Relaxed structures from a DFT study of the aqueous cleavage of the Si-O bond of Si(OH)F2-OSiH3 (a cluster model of SiO2) by HF; 1 further explicit water

They can include metastable forms and fragments. Learned potentials proposed many of the starting structures.

The reactants' complex (3 F, 7 H, 3 O and 2 Si atoms, singlet), relaxed in B3LYP-D4 in a continuum of water:
15
pbc="F F F"
O 0.773 1.852 1.269
Si -0.408 1.831 0.182
F -0.633 3.349 -0.256
F -1.796 1.397 0.851
O -0.149 0.944 -1.111
Si -0.07 -0.386 -2.091
F 1.682 -0.585 1.908
O -0.268 -1.687 0.984
H 1.194 1.009 1.56
H 0.104 0.107 -3.476
H 1.091 -1.213 -1.697
H -1.327 -1.157 -1.979
H 0.888 -1.102 1.548
H -0.981 -1.769 1.639
H -0.099 -2.59 0.669

The products' complex (3 F, 7 H, 3 O and 2 Si atoms, singlet), relaxed in B3LYP-D4 in a continuum of water:
15
pbc="F F F"
O 1.622 1.12 -0.809
Si 1.126 0.083 -1.897
F 2.224 0.04 -3.047
F 0.985 -1.418 -1.394
O -1.258 -0.105 0.216
Si -1.476 -1.648 0.769
F -0.234 0.455 -2.629
O 0.372 1.734 1.427
H 1.159 1.364 0.045
H -1.9 -2.455 -0.398
H -0.225 -2.201 1.347
H -2.535 -1.698 1.811
H -0.808 0.551 0.793
H 0.848 1.514 2.245
H 0.103 2.663 1.521

An intermediate (3 F, 7 H, 3 O and 2 Si atoms, singlet), relaxed in B3LYP-D4 in a continuum of water:
15
pbc="F F F"
O -0.896 -0.619 1.423
Si -1.31 0.572 0.018
F -2.101 -0.64 -0.714
F -2.158 1.383 1.135
O 0.301 0.725 -0.181
Si 1.342 1.499 -1.211
F -1.72 1.663 -1.176
O 0.885 -2.428 1
H -1.635 -1.033 1.9
H 1.105 1.054 -2.604
H 2.711 1.126 -0.79
H 1.166 2.966 -1.113
H -0.195 -1.341 1.24
H 1.765 -2.028 0.91
H 0.739 -2.898 0.163

An intermediate (3 F, 7 H, 3 O and 2 Si atoms, singlet), relaxed in B3LYP-D4 in a continuum of water:
15
pbc="F F F"
O 0.361 2.645 0.176
Si -0.045 1.266 -0.648
F 1.533 1.094 -1.282
F -0.636 1.352 -2.17
O 0.105 -0.294 0.035
Si 1.434 -1.335 -0.028
F -1.614 1.349 -0.027
O -1.904 -1.051 1.257
H 1.279 2.928 0.054
H 1.719 -1.732 -1.421
H 2.61 -0.717 0.615
H 0.993 -2.514 0.752
H -1.016 -0.745 0.717
H -2.576 -0.36 1.088
H -2.244 -1.886 0.881
